{"formula": "ScAlCO", "sg": "R-3m", "xc": "DFT-r2SCAN", "r2SCAN high-frequency relative permittivity": 7.82}
{"formula": "orthorhombic perovskite sodium magnesium trifluoride", "lab value": "shear modulus = 46.7 GPa (perovskite, 298 K, Voigt-Reuss-Hill average)", "xc": "r2SCAN+rVV10", "rigidity modulus [GPa]": 48, "modulus of elasticity [GPa]": 120}